First-principles data

formula; system; functional; remark; result
fluorinated α-Al2O3(0001), with 5.1 terminal F and 5.1 bridging F per nm²; -; PBEsol ΔSCF on r2SCAN+rVV10 geometries; its lab check passed, but had no case like this; O 1s core-level binding energy of an interior atom about 6 Å below the surface (relative to vacuum, calibrated against one experimental peak) 539.44 eV
α-cristobalite SiO2(101) with 4.9 single silanols per nm²; "O atom (in C2H5Cl2HfO2; bonded to H, C and Hf) of the adsorbed product of the step O-HfCl3* + glycol → O-HfCl2(OCH2CH2OH)* + HCl (earlier: HfCl4 binds at O-H and loses Cl as HCl), coverage 0.61 per nm²"; HSE06 ΔSCF on r2SCAN+rVV10 geometries; "its lab check passed, but had no case like this; the product may have lower forms"; "binding energy E_b of the oxygen 1s level with respect to the vacuum level of the surface without adsorbates (calibrated to one measured line) 540.28 eV; O 1s chemical shift referenced to the substrate's own O 1s line 2.33 eV"
bare, unpassivated amorphous InGaZnO₄; "surface O atom (bonded to Ga and In, and to Cl of the adsorbate; 0.1 Å above the adsorbate-free surface's top heavy atom) beside reacted ClF3 (split into ClF2 (on In and O) and F (on Zn)), surface coverage 0.86 nm⁻²"; r2SCAN ΔSCF on r2SCAN+rVV10 geometries; "its lab check passed, but had no case like this; one small patch, and a learned potential made the glass; other products may be lower; less sure, as electrons probably drifted into a level that the hole pulls down"; "binding energy E_b of the oxygen 1s level with respect to the vacuum level of the surface without adsorbates (calibrated to one measured line) 539.84 eV; O 1s chemical shift referenced to the substrate's own O 1s line 3.80 eV; final-state term of ΔE_B(O 1s) relative to the substrate peak 0.58 eV"
hydroxylated monoclinic HfO₂(001) surface (7.6 bridging OH/nm²); "surface O atom (bonded to 2 Hf, and to Si of the adsorbate; level with the adsorbate-free surface's top heavy atom) beside the adsorbed product of the step O-H* + SiMe3(NMe2) → O-SiMe3* + HNMe2, surface coverage 0.95 nm⁻²"; PBEsol ΔSCF on r2SCAN+rVV10 geometries; "its lab check passed, but had no case like this; the product may have lower forms"; "binding energy E_b of the oxygen 1s level with respect to the vacuum level of the surface without adsorbates (calibrated to one measured line) 535.78 eV; O 1s chemical shift referenced to the substrate's own O 1s line 0.38 eV"
4H-SiC(0001), with one OH on each top Si atom; "surface O atom (bonded to H and Si; accepting an H bond from O, donating an H bond to O; level with the surface's top heavy atom; one of 12 alike)"; PBEsol ΔSCF on r2SCAN+rVV10 geometries; an idealized termination; binding energy E_b of the oxygen 1s level with respect to the vacuum level on a scale anchored to one measured peak 536.77 eV